Computed values

Task: estimate the r2SCAN+DMFT at 600 K with U = 4.5 eV and a fixed double counting, paramagnetic result for orthorhombic Nb2V10Au3Hg (Pmmm, #47) (u: 4.5, double counting: fixed, bands: r2scan, kelvin: 600).
Answer: DMFT-calculated electronic gap of the paramagnet 0.0 eV, largest screened local moment along one axis from paramagnetic DMFT 0.59 μB and largest DMFT instantaneous local moment m_inst along the spin quantisation axis 1.99 μB

Q: What does HSE06, with r2SCAN's spin-orbit correction and a shift set by hand give for monoclinic TeS7 (P2_1/c, #14) (light: 450, lifetime: 1, gap: HSE06, bands: semilocal, shift: -0.3) (remark: with an input set by hand)?
A: The calculated band gap E_g in the photovoltaic cell is 2.24 eV.

Task: estimate the r2SCAN+U result for monoclinic YCrNbO6 (Pc, #7).
Answer: ρ_calc 5.41 g/cm³, energy above the convex hull of competing phases 39 meV atom⁻¹ and DOS at the Fermi level 0.11 per eV per atom

Q: What does r2SCAN+U give for CuFeO3 (P63/mmc)?
A: The energy gain of the lowest magnetic state found (collinear or noncollinear) over the trial's own order is 56.2 meV per magnetic atom, the energy gain of noncollinear order at fixed geometry is 0.0 meV per magnetic atom, the noncollinear stabilization energy relative to the most stable collinear configuration is 0.0 meV per magnetic atom, the E(lowest coplanar or collinear) − E(noncoplanar) is 0.0 meV per magnetic atom, the magnetisation with non-collinear order allowed is 0.07 T and the net moment per magnetic atom from an unconstrained noncollinear calculation is 0.17 μB.

Task: estimate the r2SCAN meta-GGA result for Y3B (Pnma).
Answer: maximum magnetic moment on an individual atom 0.23 μB, magnetization 0.23 T and absolute DOS spin polarization at E_F 73 %

Task: estimate the r2SCAN+D4 result for monoclinic TeO2 (P2_1/c, #14).
Answer: ρ_calc 6.68 g/cm³, energy above the convex hull of competing phases 367 meV atom⁻¹ and DOS at the Fermi level 0.20 per eV per atom
In the lab, TeO2 (phase not stated) shows a density of 5.91 g/cm³ (one of two forms listed, form not named).

Q: What does r2SCAN+DMFT at 600 K with a fixed double counting give for orthorhombic NiPd3Cu2 (Cmmm, #65) (double counting: fixed, bands: r2scan, kelvin: 600)?
A: The percentage of magnetic-ion-derived states at the poorer edge of the DMFT gap E_g, reported as 0 if E_g is zero or set by a wide band is 0.00 %.

Q: What does HSE06 hybrid DFT give for orthorhombic MgNb2O4 (Pnnm, #58)?
A: The calculated minimum direct band gap is 2.24 eV.

Q: What does r2SCAN meta-GGA give for monoclinic Zn3CoTaN4 (Pm, #6)?
A: The calculated band gap is 0.00 eV.

Task: estimate the r2SCAN+U result for monoclinic Ni2IrO5 (C2/c, #15).
Answer: ρ_calc 7.87 g/cm³, energy above the convex hull of competing phases 57 meV atom⁻¹ and DOS at the Fermi level 0.39 per eV per atom

Task: estimate the r2SCAN meta-GGA result for monoclinic GeMo2N4 (Cm, #8).
Answer: ρ_calc 6.80 g/cm³, energy above the convex hull of competing phases 23 meV atom⁻¹, cohesive energy per atom 5.30 eV/atom and DOS at the Fermi level 0.09 per eV per atom

Task: estimate the r2SCAN meta-GGA result for orthorhombic TiTaN3 (Ibca, #73).
Answer: ρ_calc 8.12 g/cm³, energy above the convex hull of competing phases 45 meV atom⁻¹ and cohesive energy per atom 6.83 eV/atom

Q: What does r2SCAN+rVV10 give for monoclinic AlMoPO7 (P2_1/c, #14)?
A: The V/N is 12.0 Å³ per atom.

Task: estimate the r2SCAN meta-GGA result for orthorhombic Ti2Mo3Mn6In (Immm, #71).
Answer: magnetic moment per atom 0.96 μ_B/atom

Q: What does GGA-PBEsol give for the (021) surface of LaNi2Rh5B2 (Cmmm)?
A: The workfunction is 3.80 eV.

Task: estimate the r2SCAN+rVV10 result for triclinic ZnGe2P2 (P1, #1).
Answer: magnetic moment per atom 0.00 μ_B/atom

Task: estimate the r2SCAN+rVV10 result for IrMo3Te5 (P31m).
Answer: ρ_calc 7.62 g/cm³, energy above the convex hull of competing phases 359 meV atom⁻¹, cohesive energy per atom 4.19 eV/atom and DOS at the Fermi level 0.55 per eV per atom

Task: estimate the HSE06 hybrid DFT result for tetragonal Ca2CdO3 (I4/mmm, #139).
Answer: calculated band gap 3.05 eV

Q: What does r2SCAN meta-GGA give for V5PdSb3 (P63/mcm)?
A: The V/N is 17.3 Å³ per atom.

Q: What does r2SCAN meta-GGA give for cubic Ba2ZrPoO6 (Fm-3m, #225)?
A: The bulk modulus is 144 GPa.

Task: estimate the r2SCAN meta-GGA result for orthorhombic FeCoNi2B2 (Fmm2, #42) (remark: the magnetic order is undecided).
Answer: lowest energy among non-FM spin configurations, referenced to FM 4 meV per magnetic atom

Q: What does r2SCAN meta-GGA give for MgCo2Be8Si (P-4m2)?
A: The magnetic moment per atom is 0.00 μ_B/atom.

Task: estimate the GGA-PBEsol result for cubic TiCo6Ga (Fm-3m, #225).
Answer: magnetic moment per atom 0.80 μ_B/atom

Task: estimate the r2SCAN+U result for tetragonal CuMgO2 (I4_1/amd, #141).
Answer: shear modulus 91 GPa and Young's modulus E 228 GPa